Computed values

* tetragonal ZrO2:Gd,Nb (P42/nmc, 3.12% Gd and 3.12% Nb relative to all cations), stress-free, one quasi-random Zr30GdNbO64 cell: HSE (remark: not checked against measurements) mean optical permittivity 4.74
* monoclinic HfO2, space group P21/c, with La on 6.25% and Mo on 3.12% of cation sites, stress-free, one quasi-random Hf29La2MoO64 cell: r²SCAN (remark: not checked against measurements) mean optical permittivity 4.66
* Pca2₁ ZrO2 with 12.5% Ga on cation sites, compensated by vacancies on 3.12% of O sites, (001) film at 0% biaxial strain, one quasi-random Zr28Ga4O62 cell: r2SCAN+rVV10 (remark: not checked against measurements; the polar phase is strongly distorted) mean optical permittivity 4.87
* tetragonal (P42/nmc) HfO2 with Y on 12.5% of the cation sites and F on 6.25% of the anion sites, stress-free, one quasi-random Hf28Y4O60F4 cell: GGA-PBEsol (remark: not checked against measurements; the tetragonal cell is distorted, and is tetragonal only on average) mean optical permittivity 4.90
* t-phase ZrO2 (P42/nmc) with 18.8% Er (cation-site basis) and 4.69% compensating O vacancies (O-site basis), stress-free, one quasi-random Zr26Er6O61 cell: r2SCAN+rVV10 (remark: not checked against measurements; nearer to cubic than to tetragonal) mean optical permittivity 4.88
* orthorhombic Pca2_1 Hf0.5Zr0.5O2 with Y and Sc on 6.25% and 6.25% of the cation sites and compensating V_O on 3.12% of the O sites, stress-free, one quasi-random Hf14Zr14Y2Sc2O62 cell: HSE (remark: not checked against measurements; the polar phase is strongly distorted) mean optical permittivity 4.43
* P21/c monoclinic phase of Hf0.5Zr0.5O2 with Ti dopants occupying 12.5% of cation sites, stress-free, one quasi-random Hf14Zr14Ti4O64 cell: HSE (remark: not checked against measurements) mean optical permittivity 4.56
* monoclinic (P21/c) ZrO2 with Er on 6.25% of the cation sites and compensating vacancies on 1.56% of the O sites, stress-free, one quasi-random Zr30Er2O63 cell: HSE (remark: not checked against measurements) mean optical permittivity 4.43
* tetragonal (P42/nmc) HfO2 with Si on 6.25% of the cation sites, clamped to the polar phase's (001) plane at +1% biaxial strain, in its own lowest orientation, one quasi-random Hf30Si2O64 cell: DFT-LDA (remark: not checked against measurements; the tetragonal cell is distorted, and is tetragonal only on average) mean optical permittivity 4.99
* P21/c ZrO2 co-doped with 6.25% Al and 3.12% Ce on the cation sublattice, charge-compensated by vacancies on 1.56% of O sites, stress-free, one quasi-random Zr29Al2CeO63 cell: r2SCAN+rVV10 (remark: not checked against measurements) mean optical permittivity 4.86
* Co-doped monoclinic ZrO2 (P21/c) with Co on 6.25% of cation sites and charge-compensating vacancies on 3.12% of O sites, stress-free, one quasi-random Zr30Co2O62 cell: DFT-LDA (remark: not checked against measurements; the gap is narrow, which makes responses unsure) mean optical permittivity 5.42
* t-phase HfO2 (P42/nmc) with 3.12% Ca (cation-site basis) and 1.56% compensating O vacancies (O-site basis), clamped to the polar phase's (001) plane at 0% biaxial strain, in its own lowest orientation, one quasi-random Hf31CaO63 cell: GGA-PBEsol (remark: not checked against measurements) mean optical permittivity 5.08
* tetragonal (P42/nmc) ZrO2 with Lu on 6.25% of the cation sites and compensating vacancies on 1.56% of the O sites, clamped to the polar phase's (111) plane at 0% biaxial strain, in its own lowest orientation, one quasi-random Zr30Lu2O63 cell: r²SCAN (remark: not checked against measurements) mean optical permittivity 5.00
* ZrO2:Ce (Pca2₁, Ce on 3.12% of cation sites), stress-free, one quasi-random Zr31CeO64 cell: GGA-PBEsol (remark: not checked against measurements) mean optical permittivity 5.60
* tetragonal (P42/nmc) Hf0.5Zr0.5O2 with Dy on 6.25% of the cation sites and compensating vacancies on 1.56% of the O sites, stress-free, one quasi-random Hf15Zr15Dy2O63 cell: HSE (remark: not checked against measurements) mean optical permittivity 4.55
* t-Hf0.5Zr0.5O2 (P42/nmc), clamped to the polar phase's (101) plane at +3% biaxial strain, in its own lowest orientation, one quasi-random Hf16Zr16O64 cell: DFT-LDA (remark: not checked against measurements; the tetragonal cell is distorted, and is tetragonal only on average) mean optical permittivity 5.30
* tetragonal (P42/nmc) HfO2 with Y on 6.25% of the cation sites and compensating vacancies on 1.56% of the O sites, clamped to the polar phase's (111) plane at +2% biaxial strain, in its own lowest orientation, one quasi-random Hf30Y2O63 cell: DFT-LDA (remark: not checked against measurements; the tetragonal cell is distorted, and is tetragonal only on average) mean optical permittivity 5.07
* polar orthorhombic (Pca21) ZrO2 with Sc on 3.12% of the cation sites and Cl on 1.56% of the anion sites, stress-free, one quasi-random Zr31ScO63Cl cell: r2SCAN+rVV10 (remark: not checked against measurements) mean optical permittivity 5.08
* 3.12 cat.% Y + 3.12 cat.% Ga co-doped tetragonal ZrO2 (P42/nmc) with compensating O vacancies on 1.56% of O sites, stress-free, one quasi-random Zr30YGaO63 cell: r²SCAN (remark: not checked against measurements) mean optical permittivity 5.00
* Mg-doped monoclinic ZrO2 (P21/c) with Mg on 3.12% of cation sites and charge-compensating vacancies on 1.56% of O sites, stress-free, one quasi-random Zr31MgO63 cell: DFT-LDA (remark: not checked against measurements) mean optical permittivity 5.21
* cation-anion co-doped m-Hf0.5Zr0.5O2 (P21/c), Y on 3.12% of cation sites, H on 1.56% of anion sites, stress-free, one quasi-random Zr16Hf15YO63H cell: GGA-PBEsol (remark: not checked against measurements) mean optical permittivity 5.11
* 6.25 cat.% Y + 6.25 cat.% Sc co-doped tetragonal HfO2 (P42/nmc) with compensating O vacancies on 3.12% of O sites, stress-free, one quasi-random Hf28Y2Sc2O62 cell: r²SCAN (remark: not checked against measurements; the tetragonal cell is distorted, and is tetragonal only on average) mean optical permittivity 4.63
* monoclinic HfO2, space group P21/c, with Al on 6.25% and P on 6.25% of cation sites, stress-free, one quasi-random Hf28Al2P2O64 cell: r²SCAN (remark: not checked against measurements) mean optical permittivity 4.33
* P42/nmc ZrO2 with 6.25 cation% Si layered plane by plane into adjacent cation planes normal to the polar phase's c-axis, stress-free, Zr30Si2O64 cell: DFT-LDA (remark: not checked against measurements) mean optical permittivity 5.48
* Cr-doped monoclinic Hf0.5Zr0.5O2 (P21/c) with Cr on 6.25% of cation sites and charge-compensating vacancies on 1.56% of O sites, stress-free, one quasi-random Hf15Zr15Cr2O63 cell: HSE (remark: not checked against measurements) mean optical permittivity 4.39
* t-phase ZrO2 (P42/nmc) with 3.12% Pb (cation-site basis) and 1.56% compensating O vacancies (O-site basis), stress-free, one quasi-random Zr31PbO63 cell: GGA-PBEsol (remark: not checked against measurements) mean optical permittivity 5.64
* tetragonal (P42/nmc) Hf0.5Zr0.5O2 with Al on 6.25% of the cation sites, Gd on 6.25% of the cation sites and compensating vacancies on 3.12% of the O sites, stress-free, one quasi-random Hf14Zr14Al2Gd2O62 cell: GGA-PBEsol (remark: not checked against measurements; the tetragonal cell is distorted, and is tetragonal only on average) mean optical permittivity 5.13
* layer-ordered Zr-doped m-HfO2 (P21/c, 75% of cations, consecutive cation planes filled in turn normal to the polar phase's a direction), stress-free, Zr24Hf8O64 cell: HSE (remark: not checked against measurements) mean optical permittivity 4.45
* monoclinic ZrO2, space group P21/c, with Gd on 3.12% and Ta on 3.12% of cation sites, stress-free, one quasi-random Zr30GdTaO64 cell: r2SCAN+rVV10 (remark: not checked against measurements) mean optical permittivity 4.90
* nitrogen-doped ZrO2, monoclinic P21/c polymorph, 3.12% anion-site substitution, 1.56% of O sites vacant as compensation, stress-free, Zr32O61N2 cell: HSE (remark: not checked against measurements) mean optical permittivity 4.59
* Pca2₁ Hf0.75Zr0.25O2 with 3.12% Sr on cation sites, compensated by vacancies on 1.56% of O sites, stress-free, one quasi-random Hf23Zr8SrO63 cell: r2SCAN+rVV10 (remark: not checked against measurements) mean optical permittivity 4.76
* polar Pca2₁ phase of HfO2 with 3.12 cat.% Al and 3.12 cat.% V, stress-free, one quasi-random Hf30AlVO64 cell: HSE (remark: not checked against measurements) mean optical permittivity 4.45